Calculated properties

| compound | space group | case | method | remark | result |
|---|---|---|---|---|---|
| SiH2⁺ + SH⁻ channel in the electron-impact ion-pair dissociation of gas-phase SiH2(SH) | - | - | PBE0-D3(BJ)//ωB97X-D3(BJ) | not checked against measurements | thermodynamic threshold (T = 0 K) 9.81 eV |
| fragmentation of a free HCl molecule into the Cl⁻ anion and atomic hydrogen upon electron capture | - | - | CCSD(T)//ωB97X-D3(BJ) | not checked against measurements | thermodynamic threshold (T = 0 K) 0.84 eV |
| amorphous SiO2 with 4.1 OH per nm² | - | reaction O-SiHMe2* + H2O → O-SiMe2(OH)* + H2 (co-reactant's ligand exchange; following O-H* + SiH2Me2 → O-SiHMe2* + H2; the grafted Si is bonded to one O of the surface), 1.45 nm² cell | RPBE//r²SCAN+rVV10 | r2SCAN+rVV10 missed its lab check on barriers; one patch of a glass that a learned potential made | activation energy with respect to the adsorbed reactant 1.79 eV; energy of the transition state above the separated reactants 1.54 eV; barrier for the back reaction of the adsorbed products 2.50 eV |
| reaction Ni(Me-amd)2* → Ni(CH3NC(CH3)NCH2)(Me-amd)* + H* on Al/Ni-terminated NiAl(110) | - | Me-amd: N,N'-dimethylacetamidinate | r²SCAN+rVV10//rev-vdW-DF2 | the same calculation in rev-vdW-DF2 missed its lab check | Ea from the adsorbed reactant 0.97 eV; energy of the activated complex relative to the reactant in the gas phase -2.48 eV |
| monoclinic ZrO2 | P21/c | Os on Zr's site, net spin 2 μB at charge 0 and 1 μB at charge -1 | DFT-r2SCAN | the host also self-traps holes; from an extrapolated curve; such barriers missed their lab check, and real ones can be far lower | height of the crossing point above the initial-state minimum in the configuration coordinate diagram, hole capture at q = -1 1.83 eV |
| InGaZnO4 in a low-density amorphous state at 5.24 g/cm³ | - | Ga atom (with a share of the trapped electrons; neighbours O at 1.84, 1.88 and 1.89 Å; nearest metal Zn at 2.56 Å; 1.67 Å from the defect) at an O vacancy holding one H (charge -1; as H on metal; the missing O was bonded to 1 Ga and 2 Zn; nearest metals Zn at 1.3 Å, Zn at 1.6 Å, Ga at 1.7 Å, In at 3.1 Å and Zn at 3.5 Å) | DFT-r2SCAN | not checked against measurements; a learned potential made the glass; metals trap two of the electrons, and in HSE06 such forms are almost never as stable as charge +1; without the cell's charged background, about 0.2 eV higher per unit of positive charge; with the core hole its sign may differ | Ga 1s binding energy shift in the initial-state approximation, relative to the Ga mean in the pristine film -0.28 eV; defect-induced initial-state shift in the Ga 1s binding energy of the same atom 0.46 eV |
| product complex of the gas-phase silylation Ni(CH2CHCH2)Cp + SiH4 → Ni(SiH3)Cp + CH3CHCH2 | - | total electron spin 0 | ωB97X-D3(BJ) | - | distance between the H and C atoms that become bonded in the reaction 1.10 Å; MBO(H–C) for the bond formed during the reaction 0.96 |
| bare copper(111) | - | tetraisopropoxohafnium adsorbed on a full inhibitor layer of aniline (bound by aniline → C6H6N* + ½ H2; 5.4 per nm²), supercell area 1.48 nm², p_gas = 10 Pa | transition-state theory on r²SCAN+rVV10 | not checked against measurements; with estimated vibrations | lg θeq for molecular adsorption at 250 °C, with no reactions considered -9.1 |
| tetragonal ZrSiO4 | I41/amd | defect pair of a hydrogen interstitial defect and an oxygen vacancy (H(i)–V(O)), charge state -1, C1 symmetry | PBEsol at r²SCAN's lattice | - | defect bond length d_H-Zr (shortest) 1.966 Å |
| CHNC* dissociation into CH* and CN* on Ru(0001) | - | - | harmonic transition-state theory on rev-vdW-DF2 | this method missed its lab check on barriers | log10 of the forward rate constant in s⁻¹ at 200 °C 8.6; log10 of the forward rate constant in s⁻¹ at 300 °C 9.5; log10 of the forward rate constant in s⁻¹ at 400 °C 10.1; log10(k_rev/s⁻¹) at 300 °C, per site at unit coverages 0.5 |
| reaction Al(dmap)* → Al* + dmap* on Ni(111) | - | dmap: 1-dimethylamino-2-propoxide | rev-vdW-DF2 | this method missed its lab check; DFT didn't follow the whole path | Ea from the adsorbed reactant 1.77 eV |
| splitting of Si(OSiH3)2(CH3)–OSiH3 (a cluster mimicking low-k organosilica) at the Si–O bond by HF and H3O⁺ acting together in water | - | reactants plus 3 explicit H2O, preformed etchant complex conc. 1 M, direct non-adduct route | ωB97M-V/SMD//B3LYP-D4 | this method missed its lab check | gas-phase electronic contribution to ΔG‡ at 25 °C 22.7 kJ/mol; implicit solvation term in ΔG‡ (25 °C) -13.6 kJ/mol; ΔZPE term of the free-energy barrier ΔG‡ at 25 °C 12.8 kJ/mol; finite-temperature enthalpy correction to the Gibbs free energy barrier (without ZPVE) at 25 °C -2.3 kJ/mol; entropic contribution (−TΔS‡) to the Gibbs free energy of activation at 25 °C 62.9 kJ/mol |
| Cu native-oxide surrogate, Cu2O(100) with 5.6 bridging OH per square nanometer | - | reaction Mo(CO)6 → Mo(CO)5* + CO, supercell area 1.43 nm², p_gas = 10 Pa | transition-state theory on r²SCAN+rVV10 | this method missed its lab check on sticking probabilities | log₁₀ of the net reaction rate per surface site (s⁻¹) at 150 °C, side reactions ignored -5.4; log₁₀ of the net reaction rate per surface site (s⁻¹) at 250 °C, side reactions ignored -4.6; log₁₀ of the net reaction rate per surface site (s⁻¹) at 350 °C, side reactions ignored -3.9; log₁₀ of the net reaction rate per surface site (s⁻¹) at 450 °C, side reactions ignored -3.5 |
| SiCl4 adsorbed on hydroxylated MgO(111), with 13.1 bridging OH per nm² | - | coverage 1.09 per nm², intact | ωB97M-V//r²SCAN+rVV10 | not checked against measurements; a bond of the surface opens | binding energy to the surface (negative if bound) -0.67 eV |
| gaseous Mo(OSi(NH2)3)F5 | - | - | ωB97X-D3(BJ) | - | permanent dipole moment 6.13 D |
| amorphous HfO2 with 6.7 OH per nm² | - | surface O atom (bonded to H and Hf, and to Hf of the adsorbate; 1.5 Å below the adsorbate-free surface's top heavy atom) beside the adsorbed product of the step O-H* + HfCl4 → O-HfCl3* + HCl, coverage 0.84 per nm² | r²SCAN+rVV10 | one small patch, and a learned potential made the glass; the product may have lower forms | d(O–H) 0.96 Å; d(O–Hf) 2.13 Å; distance from surface O to the bonded Hf atom of the adsorbate 2.12 Å |